Calculated properties

Pb₇SnS₆Se₂ (space group P2/m) by HSE06 hybrid DFT -> calculated Eg^dir 0.543 eV
Zr₃TiC₂Ga₂ (space group P3m1) by SOGGA11 -> cell volume per atom 16.7 Å³ per atom
Ag₃Zn₂F₇ (space group I4/mmm) by r2SCAN meta-GGA -> cell volume per atom 13.3 Å³ per atom
CoNi₅Ti (space group I4mm) by DFT-LDA -> magnetization M 0.53 μ_B/atom